Calculated properties

formula, symmetry, case, theory, remark, volume [Å³ per atom]
trigonal CaMgAu2In2, "P-3m1, trigonal", -, DFT-PBEsol, -, 22
hexagonal Ti4GeSiC2, "P-6m2, hexagonal", -, DFT-r2SCAN, -, 13
tetragonal Ti3RuPd4, "P4/mmm, tetragonal", -, MACE-MPA-0 (machine-learned potential), -, 15
orthorhombic Ga3PAs2, "Pmm2, orthorhombic", -, N12, -, 22
CsLiMgS2, I-4m2, -, MACE-MPA-0+D3(BJ) (machine-learned potential), -, 24
trigonal Hf3PtS3Se5, "P3m1, trigonal", -, r2SCAN+rVV10, -, 23
rhombohedral In3Al2P2As3, "R3m, rhombohedral", "(0001) biaxial strain, ε = +1%", GFN1-xTB (tight binding), -, 25
ZrVSn, I4/mmm, -, DFT-r2SCAN, -, 20
Sc2NbPt6Ni3, C2/m, -, MS-B86bl, -, 15
monoclinic MgV2Cl6, "C2/m, monoclinic", -, rVV10, not the ground state, 22
rhombohedral Ag2Zn3Al, "R-3m, rhombohedral", -, N12, -, 16
tetragonal Ba4CaTe5, "I4/mmm, tetragonal", -, PET-OMat-S (machine-learned potential), -, 42